We ran DFT-PBEsol on Hf<sub>3</sub>ScB<sub>2</sub>N<sub>3</sub> [P3m1, trigonal] and found that its PBEsol temperature derivative of pressure at constant volume and 300 K is 4.61 MPa/K and its magnitude of the average linear CTE at 300 K from PBEsol is 6.1 ppm/K.
Experiment gives GeTe (R3m) a density of 6.29 g/cm³ (rhombohedral, low-temperature, x-ray density) and a cohesive energy of 589 kJ/mol (heats of formation). We ran r2SCAN+rVV10 on rhombohedral germanium telluride and found that its mass per unit volume is 6.12 g cm⁻³, its E<sub>compound</sub> − E<sub>competing</sub> phases is 24 meV atom⁻¹ and its crystal binding energy relative to isolated atoms is 3.33 eV/atom.
We ran DFT-r2SCAN on RuLaSiH [P4/nmm, tetragonal] and found that its electrical resistivity due to phonon scattering at 300 K in the direction of highest conductivity, calculated with r²SCAN is 42.12 uOhm cm, its resistivity anisotropy ρ<sub>max</sub>/ρ<sub>min</sub> (r2SCAN) is 1.27, its ρ<sub>ph</sub>(77 K) from Ziman's formula with r2SCAN is 7.06 uOhm cm, its phonon-limited temperature coefficient of resistivity α (300 K) is 0.386 % per K, its electron transport lifetime τ<sub>tr</sub> at 300 K (Drude model, r2SCAN) is 15.7 fs and its plasma energy ħω_p (r2SCAN) is 2.62 eV.
When Rh<sub>2</sub>LaGe<sub>7</sub> [P4mm, tetragonal] is calculated with DFT-r2SCAN, the mass per unit volume is 6.96 g cm⁻³, the E<sub>compound</sub> − E<sub>competing</sub> phases is 176 meV atom⁻¹, the crystal binding energy relative to isolated atoms is 4.53 eV/atom and the N(E<sub>F</sub>) is 0.34 per eV per atom.
When magnesium pyrovanadate [C2/m, monoclinic] is calculated with DFT-HSE06, the computed band gap E<sub>g</sub> is 4.00 eV.
When GaLa<sub>3</sub>O [Pm-3m, cubic] is calculated with DFT-r2SCAN, the total magnetic moment per atom is 0.00 μB per atom.
When Se<sub>6</sub>Br<sub>2</sub> [C2, monoclinic] is calculated with DFT-r2SCAN, the mass per unit volume is 3.93 g cm⁻³, the E<sub>compound</sub> − E<sub>competing</sub> phases is 26 meV atom⁻¹ and the crystal binding energy relative to isolated atoms is 2.25 eV/atom.
We ran DFT-r2SCAN on SnAgMgLi [F-43m, cubic] and found that its E<sub>compound</sub> − E<sub>competing</sub> phases is 86 meV atom⁻¹ and its N(E<sub>F</sub>) is 0.13 per eV per atom.
In the lab, BaTiO3 (P4mm) shows an electronic permittivity of 5.76 (square of refractive index). When barium titanate [P4bm, tetragonal] is calculated with DFT-r2SCAN, the high-frequency dielectric constant is 5.35, the lowest zone-center optical phonon frequency is 104 1/cm, the ω<sub>max</sub>(Γ) with LO–TO splitting is 741 1/cm and the average frequency ω<sub>avg</sub> of the polar lattice vibrations is 158 1/cm.
We ran a learned potential, at 300 K with vibrations, on a structure that the potential relaxed and DFT didn't on Co3Ge7 [Im-3m] and found that its MLIP atomic volume at 300 K with phonon contributions is 14.63 Å³/atom.
When KScTe2 [P3m1] is calculated with r2SCAN+rVV10, the lowest zone-center optical phonon frequency is 62 1/cm and the ω<sub>max</sub>(Γ) with LO–TO splitting is 249 1/cm.
We ran DFT-r2SCAN on Tc<sub>2</sub>TiSi<sub>6</sub> [I4/mmm, tetragonal] and found that its r2SCAN resistivity of a square wire of width 8 nm at 300 K is 61.5 uOhm cm.